{"formula": "Ca2As", "sg": "I4/mmm", "xc": "r2SCAN+rVV10", "axial strain εa (%) at a volume strain of 1%": 0.40, "percent c-axis strain at 1% volumetric strain": 0.20}
{"formula": "PbB4O7", "sg": "Pmn21", "xc": "r2SCAN meta-GGA", "upper bound on the polarization switching barrier [meV per atom]": 198, "upper limit on the depth of the polar energy well [meV per atom]": 94.7, "upper limit on the intrinsic ferroelectric switching field Esw [MV/cm]": 84.5, "nonpolar reference energy per atom above the polar state [meV per atom]": 94.7}
{"formula": "Sr2PdIrO6", "sg": "C2/m", "case": "at 300 K", "xc": "r2SCAN meta-GGA", "phonon frequency at 50% of cumulative κ_lat (grain size 100 nm) [cm^-1]": 68, "phonon frequency at 90% of cumulative κ_lat (grain size 100 nm) [cm^-1]": 184}
{"formula": "SrScAsH2", "sg": "Cmcm", "case": "at 600 K", "xc": "r2SCAN meta-GGA", "lattice thermal conductivity κL [W/m·K]": 4.7, "monoisotopic lattice thermal conductivity [W/m·K]": 4.7, "lattice thermal conductivity at a grain size of 100 nm [W/m·K]": 3.8, "phonon thermal diffusivity [mm²/s]": 2.2, "CV [MJ/(m³ K)]": 2.10, "heat-capacity-weighted anharmonic phonon linewidth as a percentage of frequency": 3.4}